Calculated properties

Within r2SCAN + spin-orbit coupling, AgNb2F11 (Ibam) is found to have a spin splitting of the valence band of 0.00 meV, a coefficient α of the SOC-induced valence-band spin splitting of 0.00 eV Å, a spin-splitting energy ΔE (CB) of 0.00 meV and a linear spin-splitting coefficient of the conduction band of 0.00 eV Å.